{"formula": "NiCo5Pd2", "sg": "P3m1", "xc": "MACE-MPA-0 (machine-learned potential)", "ΔHf [eV per atom]": 0.06}
{"formula": "Hg4S2SeTe", "sg": "#156", "xc": "PBE", "remark": "doubtful", "ΔHf [eV per atom]": -0.12}
{"formula": "MnCoPdNi", "sg": "#47", "xc": "MACE-MPA-0 (machine-learned potential)", "ΔHf [eV per atom]": -0.03}
{"formula": "Li7Ge2", "sg": "Cmmm", "xc": "PBE", "ΔHf [eV per atom]": -0.33}
{"formula": "SbNbAs2I2", "sg": "Imm2", "xc": "PBE", "remark": "doubtful: it includes the strain energy of another functional's geometry", "ΔHf [eV per atom]": -0.19}
{"formula": "MgZnO2", "sg": "P3m1", "case": "P3m1 order with 38% unlike pairs", "xc": "PBE", "ΔHf [eV per atom]": -2.05}
{"formula": "SnP3", "sg": "#166", "xc": "PET-OMat-S (machine-learned potential)", "ΔHf [eV per atom]": -0.03}
{"formula": "KLaHfNbO6", "sg": "#216", "xc": "PBEsol", "ΔHf [eV per atom]": -3.00}
{"formula": "LuPtSn2", "sg": "#123", "xc": "MACE-MPA-0 (machine-learned potential)", "ΔHf [eV per atom]": -0.58}
{"formula": "BaAl2PbO6", "sg": "R32", "xc": "PBE", "ΔHf [eV per atom]": -2.17}
{"formula": "InGaAl2Sb4", "sg": "#8", "xc": "LDA", "ΔHf [eV per atom]": -0.16}
{"formula": "PbSi3C4", "sg": "#38", "xc": "revPBE+D3(BJ)", "remark": "doubtful: it includes the strain energy of another functional's geometry", "ΔHf [eV per atom]": 0.34}
{"formula": "ZrVRe", "sg": "#74", "xc": "PET-OMAD-S (machine-learned potential)", "ΔHf [eV per atom]": -0.31}
{"formula": "antiperovskite MgCo3C", "sg": "#221", "xc": "PBEsol", "remark": "doubtful: it includes the strain energy of another functional's geometry", "ΔHf [eV per atom]": -0.09}
{"formula": "TiC", "sg": "#186", "xc": "LDA", "remark": "doubtful: it includes the strain energy of another functional's geometry", "ΔHf [eV per atom]": -0.37, "expt.": "TiC (Fm-3m): formation enthalpy = -183.4 kJ/mol (298 K)"}
{"formula": "IrCoGe2", "sg": "#4", "xc": "PBE", "ΔHf [eV per atom]": -0.16}